Computed values

With r2SCAN, we obtain for cubic BeLa2SiO6 (space group Fm-3m, cubic) a density of 6.70 g/cm^3, an energy relative to competing phases of 199 meV atom⁻¹ and an atomisation energy per atom of 6.62 eV atom⁻¹.
With r2SCAN, we obtain for orthorhombic Fe6SiB2 (space group Immm, orthorhombic) an intermediate-to-maximum principal plasma frequency ratio of 0.87, a solar absorption efficiency of a flat surface of 40 %, a T_vis (daylight, 10 nm thick film) of 22 %, a localized surface plasmon resonance quality factor −ε_1/ε_2 at 633 nm of 0.04, a R(633 nm) of 56 % and a reflectance difference between polarizations at 633 nm of 1 points.